Simulation summary

When the monoclinic Ta10W (001) surface (C2/m) (6.2 Å film) is calculated with PBEsol, the electronic density of states near the Fermi level (within about 0.2 eV) is 1.137 states/eV per atom.
We ran PBEsol on Cs2NaYCl6 (Fm-3m) and found that its calculated bandgap is 5.0 eV.